First-principles data

Task: estimate the r2SCAN with HSE06 band edges result for Ta on Zr's site in Pb2ZrTiO6 [R3m] (with the pure elements as reservoirs) (remark: not checked against measurements).
Answer: formation energy for EF in the middle of the band gap 0.64 eV and energetically most favorable charge state, Fermi level halfway between VBM and CBM 1 e

Q: What does rev-vdW-DF2 with HSE06 band edges give for a Zn dopant on an Al site in YAl3N4 [Cm, No. 8] (atomically ordered alloy, substitution at the 2a Wyckoff site, 4 neighbouring N atoms, average site–N distance 1.96 Å, atoms exchanged with the pure elements) (remark: not checked against measurements)?
A: The formation energy for EF in the middle of the band gap is 2.79 eV and the energetically most favorable charge state, Fermi level halfway between VBM and CBM is -1 e.

Task: estimate the r2SCAN with HSE06 band edges result for a B dopant on an O site in ferroelectric lithium metatantalate [R3c, No. 161] (using elemental reference phases for the atomic chemical potentials) (remark: an unsure finite-size correction; not checked against measurements).
Answer: formation energy for EF in the middle of the band gap 1.17 eV and energetically most favorable charge state, Fermi level halfway between VBM and CBM 5 e

Q: What does HSE06 give for a Ta interstitial defect in rhombohedral yttrium oxide fluoride [R-3m, No. 166] (using elemental reference phases for the atomic chemical potentials) (remark: a lower state may be missing; a hybrid suits this metal reservoir poorly; not checked against measurements)?
A: The formation energy for EF in the middle of the band gap is 4.00 eV, the energetically most favorable charge state, Fermi level halfway between VBM and CBM is 3 e, the defect formation energy ΔHD,q (q = +3, EF = EV) is -5.95 eV, the defect formation energy ΔHD,q (q = +2, EF = EV) is -2.27 eV and the defect formation energy ΔHD,q (q = +1, EF = EV) is 1.78 eV.